{"compound": "Y-In-Sn compound Y₂InSn₂", "space_group": "No. 127", "method": "r²SCAN", "bare conduction-electron plasma energy E_p [eV]": 3.50, "energy of the lowest-lying plasmon [eV]": 13.39, "solar absorptance α_s (opaque) [%]": 43, "T_lum (film thickness 10 nm) [%]": 20, "width of the hyperbolic region [eV]": 0.00, "absorptive part ε_2 of the interband dielectric function averaged from 800 to 2500 nm": 34}
{"compound": "Bi₃O₄F", "space_group": "No. 15", "method": "r²SCAN", "energy separation between the two highest valence bands [eV]": 0.42}
{"compound": "CoNi9Cu2", "space_group": "P4/mmm", "method": "r²SCAN", "single-crystal elastic constant C11 [GPa]": 278, "single-crystal elastic constant C12 [GPa]": 176, "single-crystal elastic constant C13 [GPa]": 175, "single-crystal elastic constant C33 [GPa]": 280, "single-crystal elastic constant C44 [GPa]": 136, "single-crystal elastic constant C66 [GPa]": 137}
{"compound": "Sr-Zn-Sn compound SrZnSn₃", "space_group": "No. 107", "method": "r²SCAN", "average net Bader charge per Sr atom [e]": 1.43, "average net Bader charge per Zn atom [e]": -0.14, "average net Bader charge per Sn atom [e]": -0.43}
{"compound": "Ba₂CaCuNi₂F₁₄", "space_group": "No. 15", "method": "r2SCAN+U", "occupation n_2p per F atom": 5.7, "F 2p-band center vs. VBM (occupied states) [eV]": -2.84}
{"compound": "Sr-Pt-Al compound Sr₄Pt₉Al₂₄", "space_group": "No. 2", "method": "r²SCAN", "average volume of strontium atoms by Bader partitioning [Å³]": 17.2, "average volume of platinum atoms by Bader partitioning [Å³]": 38.5, "average volume of aluminum atoms by Bader partitioning [Å³]": 9.9}
{"compound": "Al2TiBr8", "space_group": "C2/c", "method": "r2SCAN+U+rVV10", "conduction-band effective mass [m0]": 34.00}
{"compound": "CsLiPdF6", "space_group": "P312", "method": "r²SCAN", "density of states effective mass for electrons [m0]": 14, "electron effective density of states (Nc) at room temperature [cm^-3]": 1.3e+21, "energy separation to the next conduction band [eV]": 0.01, "m_h [m0]": 14, "density-of-states mass m_d* for holes [m0]": 21, "effective density of states in the valence band at room temperature [cm^-3]": 2.4e+21}
{"compound": "bromine mononitrate", "space_group": "No. 19", "method": "r2SCAN+rVV10", "shear modulus of elasticity [GPa]": 5.7, "tensile modulus [GPa]": 15.3, "Poisson ratio": 0.33, "ρ_calc [g/cc]": 3.09, "bulk modulus −V(∂P/∂V) [GPa]": 13.4, "A_U": 14}
{"compound": "CaY3Pt2", "space_group": "Pmc21", "method": "r²SCAN", "DOS at E_F [per eV per atom]": 0.97}
{"compound": "ErPd2Si2", "space_group": "I4/mmm", "method": "r²SCAN", "shear modulus of elasticity [GPa]": 56.9, "tensile modulus [GPa]": 151, "Poisson ratio": 0.33, "ρ_calc [g/cc]": 8.67, "bulk modulus −V(∂P/∂V) [GPa]": 143, "A_U": 0.29}
{"compound": "Pd2PtGa", "space_group": "P4/mbm", "method": "r²SCAN", "average volume of palladium atoms by Bader partitioning [Å³]": 15.0, "average volume of platinum atoms by Bader partitioning [Å³]": 18.3, "average volume of gallium atoms by Bader partitioning [Å³]": 10.8}
{"compound": "Na2TlGaF6", "space_group": "R3", "method": "r²SCAN", "average volume per atom [Å3/atom]": 14.8}
{"compound": "Fe(VO)₂(PO₄)₂", "space_group": "No. 14", "method": "r2SCAN+U shifted to the HSE06 gap", "n_∞": 1.98, "high-frequency dielectric constant": 3.92, "n at 589 nm": 2.07, "double refraction at long wavelengths": 0.266, "Δn at 589 nm": 0.334, "photon energy hν at the 1 per micron onset of direct absorption [eV]": 2.52}
{"compound": "cesium gold chloride (Cs₈AuCl₃)", "space_group": "No. 12", "method": "r2SCAN+rVV10", "average net Bader charge per Cs atom [e]": 0.56, "average net Bader charge per Au atom [e]": -1.00, "average net Bader charge per Cl atom [e]": -0.89}
{"compound": "C₂₄H₁₆Mo₃N₄O₉", "space_group": "No. 5", "method": "r2SCAN+rVV10 shifted to the HSE06 gap", "n_∞": 1.96, "high-frequency dielectric constant": 3.84, "n at 589 nm": 2.06, "double refraction at long wavelengths": 0.452, "Δn at 589 nm": 0.534, "ν_d": 13}